In2Na2Te3Se (space group C2) by r²SCAN+rVV10 → energy offset between the first and second valence bands 0.34 eV